{"formula": "(101)-oriented alpha-cristobalite SiO2 with a silanol number of 4.9 OH/nm2 (all single silanols)", "case": "reaction O-GeF3* + H2O → O-GeF2(OH)* + HF (co-reactant's ligand exchange; following O-H* + GeF4 → O-GeF3* + HF; the grafted Ge is bonded to one O of the surface), in-plane supercell area of 1.63 nm²", "xc": "r²SCAN+rVV10", "remark": "not checked against measurements", "E_ads before reaction (negative = bound) [eV]": -0.87, "reaction energy with reactants and products at infinite separation [eV]": -0.03, "ΔE_rxn from separated reactants to products still adsorbed on the surface [eV]": -0.76, "energy change on desorption of the product molecule (adsorbed → gas) [eV]": 0.73}
{"formula": "2×1-reconstructed Si(001), otherwise H-terminated", "case": "reaction Si2Cl6(g) → Si2Cl5* + Cl* (dissociative adsorption) at neighbouring atoms of two dimers in one row (bare Si and bare Si), A = 2.36 nm² per surface cell", "xc": "HSE06-D3(BJ)//r²SCAN+rVV10", "remark": "not checked against measurements", "reactant adsorption energy (negative if bound) [eV]": -0.81, "energy of the product relative to the separated reactants [eV]": -3.10}
{"formula": "β-Si3N4(0001) with 6.0 × 10¹⁴ NH2/cm² and 6.0 × 10¹⁴ NH/cm²", "case": "etch step (*N)2(*NH)SiCl + HF(g) → (*N)2(*NH)SiF + HCl(g) (HF replacing Cl), simulation cell of 1.50 nm²", "xc": "r²SCAN+rVV10", "remark": "not checked against measurements", "E_ads of the reactant (negative if bound) [eV]": -0.82}
{"formula": "HfF4(-111)", "case": "ligand transfer F* + SiCl2(CH3)2 → Cl* + SiFCl(CH3)2, which hands Cl to a top Hf atom (originally bonded to 6 F), 1.78 nm² cell", "xc": "rev-vdW-DF2//r²SCAN+rVV10", "remark": "not checked against measurements", "reactant adsorption energy before reaction (negative means binding) [eV]": -0.39, "ΔE (separated reactants → separated products) [eV]": -0.20, "reaction energy to the adsorbed products, referenced to the separated reactants, excluding desorption [eV]": -0.27, "energy of the desorbed gaseous product relative to its adsorbed state [eV]": 0.07}
{"formula": "H-terminated Ge(111) (one H per surface Ge atom)", "case": "etch step (*Ge)SiH2Cl + HF(g) → *GeH + SiH2ClF(g) (HF breaking the last Si-Ge back bond), simulation cell of 1.25 nm²", "xc": "r²SCAN+rVV10", "remark": "not checked against measurements", "E_ads of the reactant (negative if bound) [eV]": -0.25, "ΔE_rxn with reactants and products at infinite separation [eV]": -0.96, "E(adsorbed products) − E(separated reactants) [eV]": -1.16, "energy required to desorb the volatile reaction product [eV]": 0.20}
{"formula": "amorphous-state AlOF", "case": "ligand transfer F* + HCOOH → HCOO* + HF, which hands HCOO to a top Al atom (originally bonded to 4 F and 2 O), surface area of 1.39 nm² per cell", "xc": "HSE06-D3(BJ)//r²SCAN+rVV10", "remark": "not checked against measurements; one site of one small amorphous model; other bonds change too; the starting site has a lower form", "reactant adsorption energy before reaction (negative means binding) [eV]": -1.87, "reaction energy to the adsorbed products, referenced to the separated reactants, excluding desorption [eV]": -0.32}
{"formula": "a-Ta2O5 slab with a surface OH concentration of 4.7 per nm²", "case": "reaction O-AlMe2* + H2O → O-AlMe(OH)* + CH4 (co-reactant's ligand exchange; following O-H* + AlMe3 → O-AlMe2* + CH4; the grafted Al is bonded to one O and one OH of the surface), in-plane supercell area of 1.27 nm²", "xc": "HSE06-D3(BJ)//r²SCAN+rVV10", "remark": "not checked against measurements; one patch of a glass that a learned potential made", "E_ads before reaction (negative = bound) [eV]": -0.86, "reaction energy with reactants and products at infinite separation [eV]": -1.32, "reaction energy from separated reactants to separated products at the most favorable site found [eV]": -1.39, "ΔE_rxn from separated reactants to products still adsorbed on the surface [eV]": -1.50, "energy change on desorption of the product molecule (adsorbed → gas) [eV]": 0.18}
{"formula": "Si0.5Ge0.5(100)-(2×1), with one Cl on each dimer atom", "case": "etch step H(g) → H (on its neighbour Si), with the surface's Si-Si parted (the first reaction of H• near the Si-Si back bond of (*GeCl)(*Si)2SiCl), near the site: one Si atom starts bonded to Si at 2.36, Si at 2.36, Si at 2.39, Ge at 2.41 Å, 1.22 nm² cell", "xc": "RPBE//r²SCAN+rVV10", "remark": "not checked against measurements; one random arrangement of the alloy", "reactant adsorption energy before reaction (negative means binding) [eV]": 0.08, "E(product) − E(separated reactants) [eV]": -0.81}